With mBEEF, we obtain for FeCo5 [P-62m] a DOS within ~0.2 eV of E_F of 1.049 states/eV per atom, a spin polarization near E_F of -75.84 % and a largest single-site spin moment (m_max) of 2.754 Bohr magnetons.
Calculations on MgIr3 [Imm2, orthorhombic] (-2.25% biaxial strain in the (001) plane, other dimensions held) with vdW-DF-cx yield a DOS within ~0.2 eV of E_F of 0.440 states/eV per atom, an avg. Fermi velocity v_F of 5.852 10⁵ m/s, an energy relative to the unstrained structure of 31.42 meV/atom and a ⟨σ_∥⟩ (tension positive) of -16.45 GPa.